Computed values

When PbIn3 (R-3m, rhombohedral) is calculated with DFT-r2SCAN, the density is 8.28 g/cm³, the cohesive energy is 2.49 eV/atom and the states at Fermi level is 0.45 per eV per atom.

When NiYbH3 (Pm-3m, cubic) is calculated with DFT-r2SCAN, the density is 9.20 g/cm³, the energy above competing phases is 13 meV/atom, the cohesive energy is 3.28 eV/atom and the states at Fermi level is 0.43 per eV per atom.

We ran DFT-r2SCAN on Nb2MgB4 (Immm, orthorhombic) and found that its density is 5.70 g/cm³, its energy above competing phases is 171 meV/atom, its cohesive energy is 6.11 eV/atom and its states at Fermi level is 0.31 per eV per atom.

When SnCrLiSe4 (P2/m, monoclinic) is calculated with r²SCAN+rVV10, the density is 5.26 g/cm³, the energy above competing phases is 15 meV/atom and the cohesive energy is 3.63 eV/atom.

We ran r²SCAN+rVV10 on ScRbTe2 (R-3m, rhombohedral) and found that its density is 4.76 g/cm³, its energy above competing phases is -58 meV/atom and its cohesive energy is 3.99 eV/atom.

We ran DFT-r2SCAN on RhBaP (P213, cubic) and found that its density is 6.56 g/cm³, its cohesive energy is 4.75 eV/atom and its states at Fermi level is 0.27 per eV per atom.

When Li2ZrS3 (Immm) is calculated with DFT-r2SCAN, the density is 3.13 g/cm³, the energy above competing phases is 24 meV/atom and the cohesive energy is 4.66 eV/atom.

We ran DFT-r2SCAN on Ru2KP2 (I4/mmm, tetragonal) and found that its density is 5.00 g/cm³, its energy above competing phases is -84 meV/atom, its cohesive energy is 4.78 eV/atom and its states at Fermi level is 0.42 per eV per atom.

When WNbInO6 (Imma, orthorhombic) is calculated with DFT-r2SCAN, the density is 5.78 g/cm³, the energy above competing phases is 83 meV/atom and the cohesive energy is 6.05 eV/atom.

We ran DFT-r2SCAN on Hf3Er4O12 (P-1, triclinic) and found that its density is 9.53 g/cm³ and its energy above competing phases is -32 meV/atom.

When Ga3MgBa2 (Cm, monoclinic) is calculated with DFT-r2SCAN, the density is 5.08 g/cm³, the energy above competing phases is 56 meV/atom, the cohesive energy is 2.80 eV/atom and the states at Fermi level is 0.55 per eV per atom.

When KTl(CN)4 (I41/a) is calculated with DFT-r2SCAN, the density is 2.79 g/cm³, the energy above competing phases is 493 meV/atom and the cohesive energy is 4.92 eV/atom.